DFT results

| crystal | space group | theory | wavelength (dip in reflectance) [nm] | reflectance (dip in reflectance) [%] |
|---|---|---|---|---|
| vanadium copper antimonide VCuSb | P4/nmm, no. 129 | DFT (r2SCAN) | 540 | 47 |
| intermetallic Sr3In8 | Immm, no. 71 | DFT (r2SCAN) | 550 | 55 |
| Li2Hg2In | P4/mbm | DFT (r2SCAN) | 470 | 70 |
| CdSnBi2 | I-42d | r2SCAN+rVV10 | 660 | 37 |
| indium zirconium telluride InZrTe | P4/nmm, no. 129 | DFT (r2SCAN) | 650 | 37 |
| cobalt gold selenide CoAuSe2 | R-3m, no. 166 | DFT (r2SCAN) | 410 | 35 |
| lanthanum yttrium scandium telluride La2Y3ScTe6 | C2/m, no. 12 | r2SCAN+rVV10 | 490 | 11 |
| LaSSb | P4/nmm, no. 129 | r2SCAN+rVV10 | 440 | 28 |